First-principles data

Q: What does PBEsol on HSE06 geometries give for Nb on Si's site in 4H-SiC (P63mc) (4H polytype, charge 0, spin 1/2, on the quasi-cubic site of Si, about C1 symmetry, nucleus: Si with 4 C at 1.86 to 1.89 Å, 3.21 Å from the atom with the most spin) (remark: not fully relaxed; the isotropic part lacks core polarization)?
A: The A<sub>iso</sub>(²⁹Si) is -57.1 MHz and the silicon-29 dipolar hyperfine coupling constant (A∥ − A<sub>iso</sub>)/2 is -2.27 MHz.